compound  symmetry  case  functional  DOS within ~0.4 eV of EF [states/eV per atom]
NbWMoS₆  No. 156  neutral S-on-W antisite (SW), 36-atom simulation cell  HSE12  0.269